First-principles data

Task: estimate the r2SCAN result for a pair of B_Si and Si_B antisite defects in Ca3Si9B36C (#160) (charge: 0).
Answer: formation energy of a pair of neighbouring anti-site defects 1.43 eV

Q: What does r2SCAN+rVV10 with HSE06 band edges give for substitutional Zn on the Ga site (ZnGa) in MgGa2SnAs4 (#121) (optimal growth conditions for forming the defect)?
A: The E_form at the VBM (q = 0) is 0.89 eV and the E_form at the VBM (q = -1) is 0.92 eV.

Q: What does r2SCAN with HSE06 band edges give for Ba vacancy in Ba2NH (R-3m) (in the growth that favours it most)?
A: The energy of defect formation with the Fermi level at the gap centre is 1.06 eV.

Q: What does r2SCAN give for Sr2YbTaO6(001) surface (#14) (outermost layer 2 O, subsurface YbTa, from the bulk band edges)?
A: The electron affinity (EA) is 4.31 eV.

Q: What does r2SCAN give for the (111) surface of Sc3ZnO (Pm-3m) (ending in half a plane of O over Sc3Zn)?
A: The outward displacement of the outermost O atoms relative to the slab centre is -0.26 Å.

Task: estimate the r2SCAN+rVV10 with HSE06 band edges result for substitutional I on the Te site (ITe) in sulvanite Cu3NbTe4 (#215) (optimal growth conditions for forming the defect) (remark: further charges may be stable).
Answer: energy of defect formation with the Fermi level at the gap centre 1.33 eV

Q: What does r2SCAN give for a self-localized hole in BiRuSe (#14) (remark: no self-trapped carrier was found)?
A: The polaron self-trapping energy is 0.00 eV.

Q: What does r2SCAN+rVV10 give for the (001) surface of C12H12BN8Tl (P-1) (ending in H (out of NH) over half a plane of C2H2, C, H, N (out of NH) and Tl)?
A: The surface energy γ is 0.14 J/m².

Q: What does r2SCAN give for the (10-10) surface of PrAgPb (P63mc) (ending in half a plane of Pr over AgPb)?
A: The E_vac − EF is 2.31 eV.

Q: What does r2SCAN give for the (11-20) surface of SrSiTeO6 (P312) (ending in O over O and O, from the bulk band edges)?
A: The ionization energy is 8.00 eV.

Task: estimate the r2SCAN result for Mn in dilute solid solution in TiSb2 (#140) (remark: it replaces Ti).
Answer: enthalpy of dissolution per solute atom at saturation 0.74 eV, relaxation volume ΔV_rel 2.3 Å³ per solute atom and μ_solute 3.9 Bohr magnetons

Task: estimate the r2SCAN result for Ca6NbO8 (#225).
Answer: total magnetic moment per atom 0.00 μB/atom

Task: estimate the r2SCAN with HSE06 band edges result for Mg on Al's site in AgZn2AlS4 (I-42m).
Answer: acceptor ionization energy (−/0) 0.45 eV and (−/0) charge transition level below the CBM 2.64 eV

Task: estimate the r2SCAN with HSE06 band edges result for kieserite (MgSO4·H2O) (remark: only lower bounds).
Answer: p-type doping limit above the VBM 1.27 eV and n-type Fermi-level limit below the conduction band edge 3.24 eV

Q: What does r2SCAN give for a neutral Cu vacancy in Sr2Cu3O5 (Cmmm) (site 2c at 0.5 0 0.5, Cu-rich)?
A: The E_f is 1.69 eV.

Q: What does r2SCAN with HSE06 band edges give for an Al antisite on the N site (AlN) in Li3AlN2 (#206) (Wyckoff position 24d at (0.22, 0, 0.25)) (remark: further charges may be stable)?
A: The (0/3+) charge transition level above the VBM is 2.71 eV, the (0/3+) charge transition level below the CBM is 1.44 eV, the acceptor ionization energy (−/0) is 3.44 eV and the (−/0) charge transition level below the CBM is 0.71 eV.